{"formula": "α-AlF3(01-12) plus one AlF3 unit", "case": "reaction Al* + 3 F* + 3 SiH4(g) → AlH3(g) + 3 SiH3F(g) at the added Al atom (originally bonded to 5 F), 1.92 nm² cell", "xc": "r2SCAN+rVV10", "remark": "this method missed its lab check on which materials etch", "overall reaction energy per removed atom [eV]": 5.39}
{"formula": "amorphous Al2O3 with 7.2 F/nm²", "case": "reaction Al* + 3 F* + Hhfac(g) → Al vacancy + AlF2(hfac)(g) + HF(g) at a top Al atom (originally bonded to 2 O and 2 F), 1.11 nm² cell", "xc": "rev-vdW-DF2//r2SCAN+rVV10", "remark": "r2SCAN+rVV10 missed its lab check on which materials etch; one patch of a glass that a learned potential made; the surface is metastable, as it has a lower form", "overall reaction energy per removed atom [eV]": 1.96}